compound, space group, case, functional, remark, result
InAu4Sb3, "Cm, #8", -, PBEsol, -, DOS near EF (about ±0.4 eV) 0.402 states/eV per atom
NaFrH2(100), "P4/nmm, #129", 4.5 Å thick, HSE06, -, height difference between the highest and lowest nuclei in the film 2.492 Å; minimum nearest-neighbour distance 2.214 Å
Pd4Pt2La2B, "I4/mmm, #139", "neutral La vacancy (V_La), 36-atom host supercell", r2SCAN, -, DOS near EF (about ±0.4 eV) 0.270 states/eV per atom
Ni4Sc3Ge4, "Immm, #71", "As dopant on a Ge site (As_Ge) (9-fold site), site fraction 1/12", r2SCAN, -, ΔE_sub -0.8 eV
AlCu2Ag(001), "Pmmn, #59", 14.0 Å thick, HISS, doubtful: it includes the strain energy of another functional's geometry, surface energy per unit area 1.0 J m⁻²
Pt3HfSe8, "C2/m, #12", "two-dimensional (2D) nanosheet, N = 2 layers", HSE12s+SOC, -, calculated lowest direct bandgap 1.248 eV
YbBi2O4I, P4/mmm, "S substituting for O, 1 in 16", r2SCAN+D3(BJ), -, DOS near EF (about ±0.4 eV) 1.374 states/eV per atom
Rh3LaMg9, "P-1, #2", "neutral Rh vacancy (V_Rh) (next to 10 Mg), 26-atom host supercell", rev-vdW-DF2, -, DOS near EF (about ±0.4 eV) 0.615 states/eV per atom
Mo2Ba4S5O3, "C2/m, #12", -, PET-MAD-S 1.6 (machine-learned potential), -, Debye temperature from elastic wave velocities 335.8 K
Nb2TiVO8, Cmmm, -, AM05, -, magnetic moment per atom 0.2 μB/atom
MnC6N6H8O2, "C2/m, #12", "neutral O vacancy (V_O), supercell size: 46 atoms, reference: pure elements", optB88-vdW, doubtful: it includes the strain energy of another functional's geometry, energy of formation 2.2 eV
YSiTe3, -, "neutral Y vacancy in a sheet, 40-atom cell", TASK, -, work function φ 5.9 eV